Calculated properties

hybrid DFT (HSE06) run on (101)-oriented tetragonal Rb2TeO2F4 surface (I4/m, tetragonal), 20.4 Å thick finished: γ_surf = 0.1 J/m^2
DFT (r2SCAN) run on (100)-oriented rutile-type iridium(IV) oxide surface, 6.7 Å thick (remark: doubtful: it includes the strain energy of another functional's geometry) finished: γ_surf = 2.3 J/m^2
DFT (PBEsol) run on (10-10)-oriented trigonal YSc2S3 surface (P-3m1, trigonal), 12.9 Å thick finished: γ_surf = 1.3 J/m^2
DFT (r2SCAN) run on (010)-oriented monoclinic Cd3Hg2S2Te3 surface (Cm, monoclinic), 6.6 Å thick finished: γ_surf = 0.3 J/m^2
hybrid DFT (HSE06) run on (11-20)-oriented trigonal Ni3AuInBi surface (P3m1, trigonal), 4.4 Å thick (remark: doubtful: it includes the strain energy of another functional's geometry) finished: γ_surf = 0.9 J/m^2
hybrid DFT (HSE06) run on (100)-oriented tetragonal Zr4N3 surface (I4/mmm, tetragonal), 9.1 Å thick (remark: doubtful: it includes the strain energy of another functional's geometry) finished: γ_surf = 1.6 J/m^2
DFT-LDA run on (010)-oriented orthorhombic La2AlSi surface (Amm2, orthorhombic), 9.0 Å thick (remark: doubtful: it includes the strain energy of another functional's geometry) finished: γ_surf = 1.2 J/m^2
hybrid DFT (HSE06) run on (001)-oriented monoclinic Pd5Ag2 surface (C2/c, monoclinic), 10.7 Å thick (remark: doubtful: it includes the strain energy of another functional's geometry) finished: γ_surf = 1.4 J/m^2
r²SCAN+rVV10 run on (010)-oriented monoclinic Ni7Al3 surface (C2/m, monoclinic), 5.4 Å thick finished: γ_surf = 2.6 J/m^2
r²SCAN+SOC run on (010)-oriented orthorhombic LaIrZn surface (Pnma, orthorhombic), 8.3 Å thick (remark: doubtful: it includes the strain energy of another functional's geometry) finished: γ_surf = 1.2 J/m^2
r²SCAN+SOC run on (111)-oriented cubic Ti3In surface (Pm-3m, cubic), 4.7 Å thick finished: γ_surf = 1.7 J/m^2
DFT (r2SCAN) run on (100)-oriented orthorhombic PdCu5 surface (Cmmm, orthorhombic), 5.5 Å thick finished: γ_surf = 1.7 J/m^2
DFT (r2SCAN) run on CaNiGa2 (Cmcm), (001) surface, 13.8 Å film finished: γ_surf = 1.3 J/m^2
DFT (PBEsol) run on (100)-oriented monoclinic Ni5Ge surface (C2/m, monoclinic), 3.7 Å thick finished: γ_surf = 2.6 J/m^2
DFT (PBEsol) run on YZr4Ru5 (P4/mmm), (110) surface, 9.2 Å film finished: γ_surf = 2.2 J/m^2
DFT (r2SCAN) run on (110)-oriented tetragonal ordered PbSe0.5Te0.5 surface (P4/nmm, tetragonal), 9.4 Å thick finished: γ_surf = 0.2 J/m^2
DFT (r2SCAN) run on (101)-oriented tetragonal HfAgGe2 surface (P4/nmm, tetragonal), 3.6 Å thick finished: γ_surf = 1.4 J/m^2
DFT (PBEsol) run on (11-20)-oriented hexagonal NbPtCu surface (P-6m2, hexagonal), 4.3 Å thick finished: γ_surf = 2.3 J/m^2
PET-OMat-S (machine-learned potential) run on (100)-oriented orthorhombic Ti4FeNi surface (Cmmm, orthorhombic), 8.4 Å thick finished: γ_surf = 1.8 J/m^2
DFT (r2SCAN) run on (010)-oriented monoclinic Ni3AgSn2Bi surface (Cm, monoclinic), 6.3 Å thick finished: γ_surf = 0.9 J/m^2
DFT (PBEsol) run on (10-10)-oriented hexagonal Ca2RhAl3 surface (P63/mmc, hexagonal), 14.4 Å thick finished: γ_surf = 1.0 J/m^2
r²SCAN+SOC run on MgLaRhGe2 (I-4m2), (100) surface, 6.2 Å film (remark: doubtful: it includes the strain energy of another functional's geometry) finished: γ_surf = 1.4 J/m^2
DFT (r2SCAN) run on (001)-oriented monoclinic TiSiGe surface (P2/c, monoclinic), 8.4 Å thick finished: γ_surf = 1.7 J/m^2
DFT (PBEsol) run on MgZn2Al2 (I4/mmm), (100) surface, 5.8 Å film finished: γ_surf = 1.1 J/m^2
DFT-LDA run on (11-20)-oriented trigonal Cd2Hg2SSe3 surface (P3m1, trigonal), 4.3 Å thick (remark: doubtful: it includes the strain energy of another functional's geometry) finished: γ_surf = 0.4 J/m^2
DFT (r2SCAN) run on orthorhombic manganese monoboride (MnB) (Cmcm, orthorhombic), (100) slab, 8.7 Å thick finished: γ_surf = 3.3 J/m^2
DFT (r2SCAN) run on CaMgLaAg (P4mm), (110) surface, 10.6 Å film finished: γ_surf = 0.8 J/m^2
DFT (r2SCAN) run on (11-20)-oriented trigonal TaTi2O6 surface (P-31m, trigonal), 5.0 Å thick finished: γ_surf = 1.0 J/m^2
HSE12s run on (110)-oriented cubic PtCu2Al surface (F-43m, cubic), 6.3 Å thick (remark: doubtful: it includes the strain energy of another functional's geometry) finished: γ_surf = 1.4 J/m^2
DFT-LDA run on (11-20)-oriented trigonal CsSrSbBr6 surface (P312, trigonal), 11.4 Å thick (remark: doubtful: it includes the strain energy of another functional's geometry) finished: γ_surf = 0.2 J/m^2
mBEEF run on Sc2Te3 (Fddd), (100) surface, 4.1 Å film (remark: doubtful: it includes the strain energy of another functional's geometry) finished: γ_surf = 0.5 J/m^2
r²SCAN+SOC run on (10-10)-oriented trigonal Mg6Pt2Ag surface (P-3m1, trigonal), 4.0 Å thick (remark: doubtful: it includes the strain energy of another functional's geometry) finished: γ_surf = 1.0 J/m^2